Relaxed structures from a DFT study of P on In's site next to P on In's site in InP (F-43m)

They can include metastable forms and reference structures, such as a clean host or a free molecule. Learned potentials proposed many of the starting structures, and made any amorphous part.

A periodic cell (In126P130, charge -2), relaxed in DD-r2SCAN (10.3% exact exchange):
256
Lattice="-11.784 11.784 11.784 11.784 -11.784 11.784 11.784 11.784 -11.784" pbc="T T T"
P 7.493 13.22 -7.491
P 10.362 10.288 -7.41
In 8.854 8.844 -5.926
In 11.782 11.78 -5.906
In 8.83 14.719 -5.922
P 7.351 4.416 -4.413
P 10.31 7.358 -4.43
P 7.385 10.316 -4.447
P 13.255 10.307 -4.432
In 11.786 8.829 -2.952
In 5.904 8.851 -2.964
In 8.853 11.776 -2.955
In 5.914 14.703 -2.96
In 11.793 2.917 -2.906
In 17.763 2.872 -2.871
In 5.868 2.952 -2.935
In 8.834 5.893 -2.945
In 14.744 5.88 -2.937
P 7.346 1.476 -1.464
P 10.308 4.42 -1.468
P 16.224 4.416 -1.481
P 4.435 4.482 -1.485
P 7.378 7.386 -1.477
P 13.257 7.361 -1.476
P 4.437 10.323 -1.483
P 10.323 10.309 -1.475
P 7.387 13.245 -1.474
P 4.442 16.16 -1.479
P 13.278 1.461 -1.446
In 20.448 3.019 -0.21
In 3.042 20.417 -0.084
In 5.87 -0.003 0.005
In 11.797 0.003 0.019
In 2.952 3.045 -0.015
In 8.826 2.953 0.004
In 14.761 2.956 0.009
In 5.905 5.93 0.011
In 11.784 5.896 0.01
In 17.65 5.915 0.002
In 8.85 8.848 0.014
In 14.711 8.847 0.006
In 2.954 8.861 -0.003
In 5.913 11.779 0.011
In 2.959 14.699 0.001
In -0.007 17.631 0.013
In 5.937 17.608 0.003
P 0.434 0.962 0.584
P -0.324 22.516 0.586
P 4.364 1.479 1.433
P 16.241 1.463 1.448
P 10.307 1.483 1.474
P 7.349 4.421 1.478
P 13.263 4.424 1.477
P 1.493 4.514 1.482
P 4.442 7.412 1.479
P 10.312 7.364 1.486
P 1.482 10.328 1.48
P 7.388 10.321 1.49
P 13.241 10.306 1.489
P 4.436 13.245 1.484
P 1.477 16.16 1.478
P 7.394 16.161 1.493
P 4.472 19.055 1.493
P 1.518 21.682 1.488
In 20.839 -0.029 2.716
In 2.773 0.01 2.796
In 8.826 0.006 2.932
In 14.762 0.003 2.911
In 5.852 2.939 2.93
In 17.713 2.933 2.919
In 5.868 -2.947 2.951
In 11.786 2.956 2.95
In -0.001 3.142 3.024
In 8.825 5.899 2.961
In 14.73 5.896 2.962
In 2.967 5.958 2.959
In 0 8.861 2.952
In 5.914 8.862 2.983
In 11.76 8.851 2.988
In -2.974 11.789 2.972
In 2.977 11.774 2.977
In 8.857 11.783 2.997
In 0.001 14.7 2.963
In 5.929 14.682 2.986
In 2.967 17.602 2.961
In -0.018 20.388 3.061
P 4.322 -1.449 4.332
P 7.349 -4.417 4.416
P 13.265 -4.413 4.419
P 10.306 -1.465 4.398
P 16.241 -1.466 4.387
P 1.42 1.496 4.38
P 7.336 1.469 4.399
P 13.269 1.46 4.393
P 4.408 4.43 4.412
P 10.308 4.422 4.426
P 16.226 4.405 4.403
P 1.478 7.406 4.438
P 7.383 7.376 4.442
P 13.254 7.366 4.44
P -1.479 10.325 4.434
P 1.483 13.245 4.437
P -1.483 16.164 4.44
P 4.442 16.162 4.438
P -1.509 4.529 4.488
P 4.462 10.338 4.463
P 10.312 10.307 4.471
P 7.385 13.239 4.469
P 1.515 19.017 4.509
In 5.83 -0.015 5.835
In 17.758 0.019 5.805
In 11.783 -5.892 5.891
In 17.674 -5.884 5.886
In 2.954 -2.952 5.883
In 8.825 -2.932 5.87
In 14.754 -2.926 5.864
In 11.787 0.003 5.871
In 2.928 2.943 5.864
In 8.818 2.942 5.877
In 14.747 2.927 5.863
In 5.888 5.908 5.889
In 11.764 5.91 5.919
In 17.674 5.89 5.886
In 0.009 5.958 5.937
In -2.959 8.857 5.903
In 2.976 8.861 5.909
In 14.697 8.86 5.93
In 0.01 11.78 5.916
In -2.962 14.707 5.915
In 2.985 14.685 5.928
In 5.908 17.65 5.909
In 8.756 8.922 5.991
In 6.02 11.701 6.023
In 11.668 11.885 5.994
In 8.913 14.649 5.986
In -0.005 17.591 5.955
P 10.309 -4.383 7.339
P 7.327 -1.463 7.328
P 13.27 -1.463 7.343
P -1.472 1.475 7.35
P 4.399 1.472 7.343
P 10.3 1.465 7.345
P 16.251 1.456 7.314
P 13.255 4.379 7.333
P 13.225 -7.364 7.399
P 4.42 -4.422 7.36
P 16.205 -4.404 7.355
P -4.414 4.412 7.354
P 1.473 4.424 7.358
P 7.359 4.415 7.355
P -1.482 7.407 7.401
P 4.429 7.372 7.377
P 10.305 7.388 7.388
P 16.193 7.353 7.362
P -4.44 10.321 7.383
P 1.489 10.322 7.39
P 13.205 10.325 7.387
P -1.477 13.247 7.389
P 4.466 13.243 7.385
P 1.492 16.15 7.406
P 7.368 16.188 7.367
P 10.106 13.083 7.549
P -7.468 13.251 7.468
P 7.562 10.455 7.572
In 5.972 8.916 8.748
In 14.708 -5.865 8.823
In 8.806 -5.848 8.795
In 5.875 -2.935 8.831
In 11.782 -2.925 8.82
In 2.932 0.006 8.83
In 8.812 -0.001 8.811
In 14.76 0.004 8.805
In 5.88 2.946 8.821
In 11.781 2.928 8.828
In -0.003 2.952 8.828
In 14.75 5.815 8.804
In -2.947 5.889 8.836
In 2.956 5.9 8.832
In 8.84 5.89 8.833
In -5.909 8.83 8.835
In 11.793 8.826 8.902
In 0.015 8.862 8.866
In -2.955 11.781 8.86
In 2.997 11.784 8.859
P 7.551 13.113 10.117
P 10.282 -7.278 10.271
P 7.345 -4.39 10.309
P 13.256 -4.384 10.306
P 4.399 -1.466 10.308
P 10.299 -1.458 10.296
P 1.464 1.477 10.309
P 7.346 1.465 10.3
P 13.269 1.457 10.294
P -1.47 4.421 10.312
P 4.414 4.412 10.31
P 10.304 4.39 10.304
P 13.272 7.249 10.271
P 7.346 7.349 10.28
P -4.43 7.356 10.314
P 1.486 7.369 10.319
P -7.391 10.293 10.327
P -1.478 10.319 10.337
P 4.472 10.311 10.313
P 13.084 -10.163 10.415
P 10.494 10.338 10.473
In 8.869 8.813 11.7
In 6.003 11.888 11.67
In 11.764 -5.86 11.766
In 8.823 -2.927 11.778
In 0.001 0.002 11.796
In 5.871 0.004 11.786
In 11.782 0 11.781
In -2.918 2.924 11.794
In 2.938 2.949 11.786
In 8.826 2.929 11.781
In 0.008 5.898 11.787
In 5.9 5.894 11.772
In -2.953 8.829 11.79
In 2.991 8.855 11.765
P 10.34 -9.935 13.159
P 7.358 -7.323 13.247
P 7.416 10.327 13.174
P 4.401 -4.396 13.27
P 10.307 -4.383 13.256
P 7.348 -1.461 13.265
P -1.456 1.467 13.279
P 4.393 1.463 13.268
P 10.296 1.46 13.267
P 1.477 4.426 13.266
P 7.338 4.384 13.259
P 10.273 7.291 13.259
P -1.479 7.359 13.262
P 4.445 7.373 13.259
P -4.437 10.306 13.255
P 1.488 10.299 13.253
In 8.819 -5.85 14.716
In 5.868 -2.921 14.748
In 5.864 2.931 14.746
In 8.819 5.837 14.737
In -2.942 5.88 14.75
In 2.963 5.904 14.73
In 0.007 8.837 14.723
In 5.957 8.876 14.681
In 2.909 0.008 14.756
In 0.004 2.959 14.759
P 7.351 -4.393 16.211
P 4.391 -1.461 16.231
P 1.446 1.465 16.237
P 7.317 1.459 16.247
P -1.485 4.412 16.229
P 4.404 4.411 16.226
P 7.371 7.36 16.188
In 5.817 0.013 17.745
In 2.903 2.95 17.703
In -0.207 2.934 20.508
In 2.803 -0.028 20.742

A periodic cell (In126P130, charge +2), relaxed in r2SCAN:
256
Lattice="-11.8135 11.8135 11.8135 11.8135 -11.8135 11.8135 11.8135 11.8135 -11.8135" pbc="T T T"
In 11.79 8.9 -8.866
In 8.906 11.753 -8.87
P 13.294 7.434 -7.41
P 7.434 13.271 -7.421
P 10.35 10.336 -7.342
In 11.8 5.944 -5.927
In 8.841 8.853 -5.881
In 5.92 11.81 -5.921
In 8.868 14.752 -5.903
P 7.372 4.425 -4.426
P 13.269 4.459 -4.443
P 10.332 7.389 -4.419
P 7.362 10.329 -4.416
In 11.802 2.963 -2.965
In 8.852 5.901 -2.951
In 14.782 5.886 -2.953
In 5.872 8.831 -2.954
In 5.897 14.78 -2.958
In 11.823 8.851 -2.938
In 8.851 11.808 -2.943
P 7.404 1.481 -1.473
P 13.27 1.481 -1.478
P 4.387 4.365 -1.461
P 10.336 4.433 -1.475
P 16.273 4.375 -1.492
P 7.359 7.363 -1.478
P 13.309 7.367 -1.472
P 4.414 10.331 -1.486
P 10.338 10.332 -1.474
P 7.37 13.297 -1.481
P 4.415 16.271 -1.484
P 1.358 1.269 -1.223
In 20.777 2.737 -0.146
In 5.951 0.005 0.012
In 11.804 0 0.014
In 14.764 2.938 -0.005
In 8.871 2.965 0.017
In 17.771 5.827 -0.011
In 0 5.897 0.001
In 5.884 5.879 0.002
In 11.819 5.901 0.001
In 8.849 8.848 -0.012
In 2.943 8.852 -0.009
In 5.89 11.814 -0.017
In 2.938 14.78 -0.02
In 8.847 14.776 -0.011
In 0.001 17.736 0.003
P 0.131 -0.08 0.132
In 2.955 2.917 0.09
P -1.224 1.269 1.359
P 16.287 1.451 1.419
P 19.287 4.249 1.38
P 7.408 -1.474 1.49
P 13.278 -1.484 1.495
P 1.463 -1.299 1.464
P 4.492 1.484 1.511
P 10.344 1.493 1.498
P 1.489 4.443 1.49
P 13.3 4.426 1.477
P 7.399 4.458 1.495
P 16.286 7.331 1.461
P 4.429 7.382 1.471
P 10.338 7.387 1.469
P 1.452 10.326 1.453
P 7.372 10.335 1.454
P 4.406 13.294 1.452
P 1.469 16.256 1.47
In 14.784 -0.003 2.934
In 17.74 2.918 2.928
In -0.01 8.852 2.944
In 5.907 8.867 2.942
In 11.825 8.858 2.933
In 2.916 11.821 2.917
In 8.846 11.82 2.912
In -0.021 14.78 2.94
In 5.871 14.802 2.9
In 2.939 17.74 2.94
In 11.815 -2.98 2.985
In 5.924 -2.942 2.956
In 17.714 -2.948 2.958
In 8.878 0.008 2.973
In 3.028 0.073 3.029
In 0.089 2.917 2.956
In 5.952 2.985 2.989
In 11.815 2.982 2.979
In 2.973 5.925 2.974
In 8.868 5.948 2.983
In 14.778 5.899 2.952
P 7.389 -4.429 4.43
P 19.184 -4.424 4.438
P 10.346 -1.481 4.444
P 16.237 -1.482 4.436
P 13.306 1.483 4.419
P -1.462 4.365 4.388
P 16.266 4.409 4.405
P 1.47 7.382 4.43
P 13.297 7.394 4.426
P -1.487 10.331 4.415
P 4.385 10.328 4.386
P 10.318 10.338 4.393
P 1.451 13.294 4.407
P 7.343 13.307 4.358
P -1.485 16.271 4.416
P 4.411 16.261 4.412
P 4.45 -1.48 4.451
P 1.51 1.484 4.493
P 7.407 1.489 4.456
P 4.449 4.45 4.45
P 10.348 4.482 4.467
P 7.389 7.443 4.471
In 5.792 11.9 5.793
In 5.884 -5.885 5.885
In 8.868 -2.959 5.915
In 14.756 -2.975 5.916
In 2.955 -2.942 5.925
In 5.928 0.013 5.929
In 11.826 0.008 5.905
In 8.877 2.982 5.928
In 14.766 2.97 5.902
In 0.001 5.879 5.885
In 5.924 5.933 5.925
In 17.726 5.897 5.89
In -2.955 8.831 5.873
In 2.941 8.867 5.908
In 8.87 8.933 5.943
In -5.922 11.81 5.921
In -0.018 11.814 5.891
In 11.741 11.763 5.934
In 8.769 14.742 5.894
In -2.959 14.78 5.898
In 2.899 14.802 5.872
In 0.011 0.005 5.952
In 2.988 2.985 5.953
In 11.804 5.988 5.955
P 7.345 10.564 7.346
P 4.357 13.307 7.344
P 7.363 -7.365 7.364
P 10.342 -4.451 7.391
P 16.195 -4.485 7.402
P 4.429 -4.429 7.39
P 1.489 -1.474 7.409
P 7.393 -1.484 7.394
P 13.289 -1.48 7.383
P -1.474 1.481 7.405
P 4.455 1.489 7.408
P 10.346 1.485 7.386
P 16.25 1.485 7.367
P -4.427 4.425 7.373
P 1.494 4.458 7.4
P 7.404 4.469 7.405
P 13.284 4.463 7.383
P -1.479 7.363 7.36
P 4.47 7.443 7.39
P -4.417 10.329 7.363
P 1.453 10.335 7.373
P 13.277 10.346 7.395
P -7.422 13.271 7.435
P -1.482 13.297 7.371
P 10.349 7.517 7.472
P 10.045 13.093 7.478
P 8.698 11.718 8.699
In 14.767 0.006 8.846
In -5.882 8.853 8.842
In 2.911 11.82 8.847
In 5.893 14.742 8.77
In 14.706 -5.99 8.87
In 8.852 -5.914 8.853
In 5.914 -2.959 8.869
In 11.811 -2.955 8.86
In 2.972 0.008 8.879
In 8.862 0.01 8.863
In 0.016 2.965 8.872
In 5.927 2.982 8.878
In 11.812 2.974 8.859
In -2.952 5.901 8.853
In 2.982 5.948 8.869
In 14.755 5.943 8.857
In 8.873 5.963 8.874
In -0.013 8.848 8.85
In 5.942 8.933 8.871
In -8.871 11.753 8.907
In -2.944 11.808 8.852
In -5.904 14.752 8.869
In 11.791 9.032 8.998
P 7.477 13.093 10.046
P 10.332 -7.416 10.333
P 7.39 -4.451 10.343
P 13.279 -4.453 10.33
P 4.443 -1.481 10.347
P 10.331 -1.48 10.332
P 1.497 1.493 10.345
P 7.385 1.485 10.347
P 13.283 1.484 10.323
P -1.476 4.433 10.337
P 4.466 4.482 10.349
P 10.335 4.458 10.336
P -4.42 7.389 10.333
P 1.468 7.387 10.339
P 13.266 7.435 10.348
P -1.475 10.332 10.339
P 4.392 10.338 10.319
P 7.471 7.517 10.35
P -7.343 10.336 10.351
P 10.507 10.814 10.508
In 5.933 11.763 11.742
In 2.984 -2.98 11.816
In 8.859 -2.955 11.812
In 0.013 0 11.805
In 5.904 0.008 11.827
In 11.799 0.009 11.8
In 2.978 2.982 11.816
In 8.858 2.974 11.813
In -5.928 5.944 11.801
In 0 5.901 11.82
In 5.954 5.988 11.805
In -8.867 8.9 11.791
In -2.94 8.851 11.824
In 2.932 8.858 11.826
In 8.997 9.032 11.792
P 10.329 -4.453 13.28
P 1.494 -1.484 13.279
P 7.382 -1.48 13.29
P -1.479 1.481 13.271
P 4.418 1.483 13.307
P 10.322 1.484 13.284
P 1.475 4.426 13.301
P -4.444 4.459 13.27
P 7.382 4.463 13.285
P -7.411 7.434 13.295
P -1.473 7.367 13.31
P 4.425 7.394 13.298
P 10.347 7.435 13.267
P 7.394 10.346 13.279
In 8.869 -5.99 14.707
In 5.915 -2.975 14.757
In 2.933 -0.003 14.785
In 8.845 0.006 14.768
In -0.006 2.938 14.765
In 5.901 2.97 14.767
In -2.954 5.886 14.783
In 2.951 5.899 14.779
In 8.856 5.943 14.756
P 7.401 -4.485 16.197
P 4.435 -1.482 16.238
P 1.418 1.451 16.288
P 7.366 1.485 16.251
P -1.493 4.375 16.274
P 4.404 4.409 16.267
P 1.46 7.331 16.287
In 2.957 -2.948 17.715
In 2.927 2.918 17.741
In 5.889 5.897 17.727
In -0.012 5.827 17.772
P 4.437 -4.424 19.185
P 1.379 4.249 19.288
In -0.147 2.737 20.778

A periodic cell (In126P130), relaxed in r2SCAN:
256
Lattice="-11.8135 11.8135 11.8135 11.8135 -11.8135 11.8135 11.8135 11.8135 -11.8135" pbc="T T T"
P 13.289 7.392 -7.377
P 10.334 10.341 -7.387
In 5.906 5.909 -5.907
In 8.859 8.856 -5.917
P 13.303 4.459 -4.407
P 4.431 7.395 -4.433
P 10.337 7.381 -4.438
P 7.384 10.34 -4.436
P 4.364 13.264 -4.365
P 7.367 16.236 -4.431
In 5.891 2.971 -2.958
In 8.859 5.906 -2.96
In 5.912 8.864 -2.957
In 11.816 8.861 -2.959
In 8.871 11.815 -2.967
In 5.893 14.75 -2.95
In 11.82 2.963 -2.947
In 17.731 2.963 -2.937
In 14.792 5.949 -2.946
P 7.367 1.488 -1.483
P 13.297 1.48 -1.477
P 19.211 1.484 -1.468
P 10.336 4.439 -1.476
P 16.252 4.449 -1.473
P 4.409 4.461 -1.483
P 7.385 7.389 -1.477
P 13.296 7.401 -1.468
P 4.447 10.344 -1.458
P 10.339 10.335 -1.478
P 7.391 13.284 -1.485
P 4.385 16.185 -1.462
P 1.346 13.095 -1.181
In 0 0.006 0.003
In 17.732 0.002 0
In 2.934 2.975 -0.011
In 8.844 2.968 -0.008
In 14.771 2.965 -0.001
In 5.875 5.947 -0.002
In 11.819 5.913 0
In 2.899 8.937 -0.005
In 8.872 8.851 0.008
In 5.932 11.818 0.014
In 5.879 17.694 -0.007
In 2.937 20.663 -0.013
In 2.933 14.733 0.08
P 0.082 11.755 0.17
P -1.231 13.166 1.382
P -1.481 1.485 1.483
P 4.409 1.487 1.459
P 10.331 1.485 1.456
P 16.257 1.49 1.47
P 13.288 4.433 1.48
P 1.456 4.463 1.463
P 7.364 4.457 1.465
P 4.383 7.443 1.474
P 10.336 7.364 1.497
P 7.397 10.331 1.486
P 13.28 10.325 1.502
P 1.478 10.577 1.497
P 4.482 13.304 1.51
P 1.486 16.266 1.5
P -1.479 19.186 1.48
P 4.423 19.198 1.465
P 1.476 22.148 1.475
In 8.862 -0.011 2.916
In 14.781 -0.001 2.935
In 11.808 2.947 2.947
In -0.003 2.974 2.948
In 5.882 2.974 2.925
In 2.939 5.926 2.946
In -0.026 8.939 2.897
In -2.882 11.771 2.886
In 2.95 0.006 2.951
In 20.662 0.007 2.961
In 17.721 2.971 2.96
In 8.862 5.877 2.98
In 14.766 5.904 2.966
In 11.816 8.83 2.984
In 5.916 8.857 2.961
In 8.875 11.808 2.963
In 0.059 14.751 2.965
In 5.945 14.792 2.981
In 2.967 17.74 2.972
In -0.005 20.673 2.95
In 3.04 11.887 3.051
P 4.436 -1.47 4.432
P 10.34 -1.495 4.366
P 16.249 -1.476 4.423
P 1.476 1.492 4.424
P 7.365 1.478 4.374
P 13.295 1.469 4.406
P 19.177 1.482 4.446
P 4.417 4.445 4.419
P -1.49 4.482 4.388
P 1.459 7.444 4.379
P 7.383 7.369 4.439
P 10.342 10.327 4.445
P -4.375 13.267 4.374
P 7.401 13.287 4.444
P -1.463 16.214 4.418
P 4.436 16.252 4.445
P -4.42 19.179 4.42
P 10.315 4.363 4.473
P 16.22 4.413 4.456
P 13.269 7.325 4.478
P -1.47 10.345 4.455
P 4.464 10.329 4.467
P 1.503 13.311 4.494
In 8.868 -3.001 5.827
In 5.911 -5.893 5.914
In 11.816 -5.896 5.906
In 2.95 -2.938 5.911
In 14.766 -2.944 5.903
In 0 0.01 5.897
In 11.811 -0.022 5.859
In 17.687 0.005 5.934
In 5.88 0.07 5.883
In 8.785 2.898 5.937
In 14.734 2.926 5.934
In -2.954 2.983 5.882
In 2.957 2.962 5.912
In -0.003 5.94 5.875
In 5.907 5.89 5.919
In 17.712 5.905 5.9
In 8.868 8.842 5.916
In 14.762 8.836 5.91
In -2.964 8.858 5.915
In 2.949 8.86 5.912
In 0.007 11.818 5.935
In 5.937 11.815 5.939
In -2.953 14.752 5.898
In 0.003 17.711 5.901
In 11.799 5.816 5.969
In 2.976 14.794 5.955
P 7.409 -1.452 7.312
P 7.382 -7.382 7.382
P 13.294 -7.364 7.392
P 4.463 -4.378 7.387
P 10.338 -4.422 7.371
P 1.471 -1.464 7.382
P 13.27 -1.483 7.373
P 10.176 1.245 7.409
P -1.48 1.494 7.363
P 4.437 1.51 7.408
P 7.351 4.4 7.413
P 1.47 4.454 7.362
P 16.198 7.326 7.399
P -1.481 7.383 7.385
P 4.429 7.379 7.382
P 10.337 7.355 7.397
P -4.449 10.325 7.39
P 1.482 10.333 7.398
P 7.405 10.323 7.404
P 13.29 10.327 7.382
P -1.48 13.293 7.398
P 4.448 13.291 7.405
P -4.428 16.239 7.374
P 13.176 4.24 7.492
P 9.453 -0.844 7.927
In 8.864 -5.894 8.835
In 0.007 2.958 8.845
In 11.812 -8.84 8.866
In 14.738 -5.852 8.871
In 5.916 -2.885 8.9
In 11.7 -2.841 8.892
In 14.695 -0.061 8.927
In 2.961 0.006 8.857
In 14.699 5.819 8.863
In -2.961 5.896 8.855
In 2.965 5.893 8.863
In 8.858 5.868 8.86
In -5.941 8.832 8.853
In 5.917 8.841 8.867
In 11.811 8.85 8.86
In -0.002 8.854 8.868
In -2.969 11.811 8.864
In 2.965 11.809 8.872
In 8.874 11.817 8.872
In 11.648 2.716 9.018
In 5.974 2.875 8.979
P 10.124 -1.107 10.006
P 7.528 1.282 10.169
P 10.334 -7.357 10.339
P 7.386 -4.413 10.311
P 13.242 -4.346 10.328
P 1.476 1.481 10.334
P -1.474 4.425 10.326
P 4.434 4.416 10.342
P -4.454 7.362 10.328
P 1.485 7.377 10.333
P 7.391 7.355 10.344
P 13.275 7.356 10.333
P -7.399 10.33 10.327
P -1.487 10.333 10.336
P 4.448 10.33 10.339
P 10.344 10.331 10.344
P 4.432 -1.432 10.372
P 10.304 4.389 10.378
In 8.852 -2.766 11.6
In 8.822 2.78 11.716
In 8.865 -8.84 11.819
In 5.913 -5.877 11.814
In 11.798 -5.851 11.806
In 2.96 -2.932 11.824
In 0.008 -0.006 11.816
In 5.962 0.119 11.761
In -2.941 2.942 11.804
In 2.952 2.956 11.823
In 5.942 5.847 11.826
In 0.005 5.899 11.803
In 11.799 5.887 11.816
In -2.972 8.847 11.8
In 2.98 8.838 11.808
In 8.86 8.85 11.812
In -5.926 11.818 11.799
In 0.002 11.811 11.805
P 10.304 -4.281 13.172
P 7.385 -1.442 13.239
P 7.389 -7.354 13.293
P 4.428 -4.422 13.302
P -1.471 1.472 13.293
P 4.421 1.477 13.298
P 7.449 4.341 13.278
P -4.423 4.423 13.269
P 1.472 4.433 13.295
P -1.477 7.377 13.265
P 4.46 7.356 13.287
P -4.446 10.337 13.266
P 1.499 10.332 13.266
P 7.389 10.334 13.29
In 8.876 -5.814 14.703
In 5.928 -2.925 14.74
In -2.943 5.892 14.739
In 0.015 8.851 14.726
In 2.954 -0.001 14.773
In 5.912 2.943 14.762
In 0.003 2.953 14.772
In 2.962 5.904 14.767
In 8.864 5.873 14.755
In -5.914 8.864 14.751
In 5.915 8.852 14.766
P 7.376 -4.416 16.236
P 4.429 -1.49 16.244
P -1.473 4.434 16.241
P 4.44 4.426 16.244
P -4.449 7.349 16.191
P 1.481 7.388 16.234
P 1.478 1.48 16.254
In 0.002 0.002 17.728
In 5.931 -0.003 17.688
In -2.942 2.96 17.727
In 2.955 2.963 17.727
P -1.47 1.484 19.206
P 4.446 1.475 19.178
In 2.955 0.004 20.658
P 1.475 1.481 22.142
